| compound | symmetry | method | remark | calculated band gap [eV] |
|---|---|---|---|---|
| Tm2V2O7 | P-1 | r2SCAN+U | 4f levels left out | 0.69 |
| Rb2Ba4Ti2O9 | I4/m | hybrid DFT (HSE06) | - | 4.76 |
| BeV2O6 | C2 | hybrid DFT (HSE06) | - | 4.00 |
| CoAlO3 | R-3 | DD-r2SCANH | - | 4.90 |